Simulation summary

| Compound | Space group | Case | Method | Defect formation energy [eV] |
|---|---|---|---|---|
| PaP2 | P4/nmm, #129 | neutral point defect Va(P) (8-fold site), phosphorus-rich, 24 atoms/cell | r²SCAN | 1.6 |